Q: What does SCAN+rVV10 give for a freestanding sheet of PdPS (Pbcn) (1 layer thick)?
A: The electron affinity is 4.5 eV.